Task: estimate the DFT-r2SCAN result for MgLaPH2 [P4mm].
Answer: mean atoms-in-molecules (AIM) charge on La 1.73 e, mean atoms-in-molecules (AIM) charge on Mg 1.65 e, mean atoms-in-molecules (AIM) charge on P -1.82 e and mean atoms-in-molecules (AIM) charge on H -0.78 e

Task: estimate the r2SCAN+rVV10 result for Ag2GeF8 [C2/m].
Answer: mean atoms-in-molecules (AIM) charge on Ag 1.33 e, mean atoms-in-molecules (AIM) charge on Ge 2.81 e and mean atoms-in-molecules (AIM) charge on F -0.68 e